Computed values

* OH-terminated Si(111), recoil ejection of Si from the surface, outward normal recoil of Si (4 Si-Si surface bonds, depth 2.92 Å below the top atom), cell area 1.15 nm², 0 K: r2SCAN meta-GGA (remark: this method missed its lab check on differences between elements' cohesive energies) frozen-atom removal energy (to take neutral Si far away with every atom frozen) 9.00 eV
* Cu(100), with half a layer of Cl in fourfold hollows (c(2×2)), recoil ejection of CuCl from the surface, collective kick of the CuCl unit (shared ligands in) along the surface normal, outward, 8 Cu–Cu, 1 Cu–Cl and 3 Cl–Cu bonds to the surface, Cu at −1.66 Å relative to the highest atom, 1.01 nm² cell, 0 K: r2SCAN meta-GGA (remark: this method missed its lab check on differences between elements' cohesive energies) frozen-atom removal energy (to take neutral CuCl far away with every atom frozen) 4.55 eV